Calculated properties

low-cristobalite SiO2(101) (single-silanol coverage: 4.9 nm⁻²), band of the bend of OH bonded to Ru and Si (one mode per cell) at the reacting site after the step O-Ru(C5H5)(CO)2* + H2O → O-Ru(OH)(CO)2* + CpH (earlier: RuCpEt(CO)2 binds at O-H and loses Et as C2H6), 1.6 nm² cell | rev-vdW-DF2 (remark: not checked against measurements; the product may have lower forms) | infrared intensity per cell for polarization perpendicular to the surface 43 km/mol
(2×1) reconstruction of clean Si(001), band of the Si-Ge stretch of GeH2 bonded to C and Si (mixed with the motion of the slab's own bonds; rock of GeH2 bonded to C and Si; one mode per cell) at the reacting site after the step GeH3CH3(g) → GeH2CH3* + H* (at the two atoms of one dimer (bare Si and bare Si)), 2.4 nm² cell | GGA-PBEsol (remark: not checked against measurements; the product may have lower forms; less sure, as it couples to atoms that were held) | infrared intensity per cell for polarization perpendicular to the surface 0.1 km/mol